F_O in low-density a-InGaZnO₄ (4.75 g/cm³), relative to half a molecule each of F₂ and O₂, electron chemical potential at the CBM, O site with original nearest neighbours Ga at 1.83, 1.85 Å and Zn at 1.90 Å by hybrid DFT (HSE06) (remark: a learned potential made the glass; not checked against measurements; one site in one model) => ΔEf (charge +1) -0.53 eV, ΔEf (charge -1) 0.23 eV